Sr6CaMg4O5N4 (R-3m) / DFT-r2SCAN / ρ: 4.30 g cm⁻³ / cohesive energy of the solid: 4.60 eV per atom
Al24SnGe4TcO48 (C2) / DFT-r2SCAN / bulk modulus B: 188 GPa